We ran DFT (LDA) on the CaMnSi (1 0 0) surface in P4/nmm (thickness t = 5.8 Å) (remark: doubtful: it includes the strain energy of another functional's geometry) and found that its surface energy per unit area is 1.41 J/m2.